First-principles data

formula & space group & case & method & remark & result \\
\hline
CdZn$_{7}$S$_{7}$Se & Pm & neutral H interstitial (H$_{i}$), pure-element reservoirs, 32-atom supercell & HSE06 & doubtful: it includes the strain energy of another functional's geometry & defect formation enthalpy ΔH$_{f}$ 2.68 eV \\
TiMo$_{3}$Te$_{8}$ & Cm & - & rVV10 & - & DOS near E$_{F}$ (about ±0.4 eV) 0.487 states/eV per atom \\
Sr$_{5}$Ta$_{3}$SbO$_{15}$ & P3m1 & - & LAK & - & calculated band gap 3.35 eV \\
ZrIn$_{7}$S$_{8}$ & Cm & close dopant pair & HSE06 & doubtful: it includes the strain energy of another functional's geometry & pair interaction energy (negative = attractive) -0.478 eV \\
MnTiF$_{6}$(001) & Fm-3m & 4.0 Å thick film & HSE06 & - & calculated band gap 4.28 eV \\
ZrAuIn & P6$_{3}$/mmc & - & SevenNet-0 (machine-learned potential) & - & elastic stiffness constant C$_{44}$ 7.21 GPa; Poisson's ratio from the Hill-averaged bulk and shear moduli 0.470; longitudinal wave velocity of the polycrystalline aggregate 3.202 km s⁻¹; S-wave velocity of the polycrystalline material 0.760 km s⁻¹; θ$_{D}$^el 93.63 K \\
PdAu3 & P63/mmc & (10-10) surface, 9.8 Å film & r²SCAN+SOC & - & DOS near E$_{F}$ (about ±0.2 eV) 0.310 states/eV per atom \\
Ta$_{2}$CrS$_{5}$Se & Cm & P on the Se site (PSe), 1/4 substitution & HISS & - & total spin magnetic moment of the cell 9 μ_B; maximum site-projected spin moment 2.931 μ_B \\
LaCoPdP$_{2}$ & - & (110) thin film, ~8 Å thick ({100} of the parent tetragonal lattice) & optB88-vdW & - & DOS near E$_{F}$ (about ±0.2 eV) 0.635 states/eV per atom \\
CsScS$_{2}$(11-20) & P6$_{3}$/mmc & 3.8 Å thick film & HSE06 & - & CBM depth below vacuum 1.67 eV \\
zinc-blende GaN & F-43m & Rh on the Ga site (RhGa), 1/16 substitution & LDA & - & calculated highest occupied to lowest unoccupied eigenvalue gap 0.000 eV \\
CaAgF$_{4}$(101) & I4$_{1}$/a & 9.9 Å thick film & rev-vdW-DF2 & doubtful: it includes the strain energy of another functional's geometry & surface energy per unit area 0.28 J/m^2 \\